Simulation summary

DFT (PBE) run on BaMnGe (P4/nmm), -0.8% isotropic strain within the (001) plane finished: strain normal to the (001) plane = 1.290 %
vdW-DF2 run on CuSbBr4 (P2/m) (remark: doubtful) finished: hole mass (harmonic mean over directions) = 1.503 m_e
PET-OMat-S (machine-learned potential) run on HfVO4 (P21), +3% isotropic strain within the (010) plane finished: energy relative to the unstrained cell = 15.97 meV/atom, mean in-plane stress, positive in tension = 7.244 GPa
DFT (PBE) run on ordered In0.5Ga0.5N (Pmc21), uniaxially strained by -0.5% along [001] finished: energy relative to the unstrained cell = 0.296 meV/atom
DFT (PBE) run on Nb2Mo2SSe7 (P3m1) finished: density of states within about 0.4 eV of the Fermi level = 0.388 states/eV per atom
SevenNet-l3i5 (machine-learned potential) run on CsLaSb2O7 (P4/mmm) finished: bulk modulus = 72 GPa
WC run on TiBiFe2O6 (R3) finished: density of states within about 0.2 eV of the Fermi level = 0.765 states/eV per atom, spin polarisation near the Fermi level = 19.58 %, largest spin moment on one atom = 3.336 μB
SevenNet-l3i5 (machine-learned potential) run on TiIr3O8 (C2/m) finished: volume = 11.0 Å³ per atom
DFT (PBE) run on Nb2ZrC (P63/mmc) finished: computed band gap = 0.00 eV
DFT (PBE) run on ordered Ga0.25Sc0.75N (P4/mmm) finished: elastic constant C33 = 345.4 GPa, elastic constant C44 = 153.4 GPa, Poisson's ratio (Hill average) = 0.211, longitudinal speed of sound in a polycrystal = 8.885 km/s, transverse speed of sound in a polycrystal = 5.376 km/s, elastic Debye temperature = 791.1 K
DFT (LDA) run on WVS3Se (P3m1), uniaxially strained by +2% along [11-20] finished: computed band gap = 0.00 eV
DFT (PBE) run on RuNiSi (F-43m), in the unit cell of CoNiSi finished: net magnetic moment = 0.00 μB per atom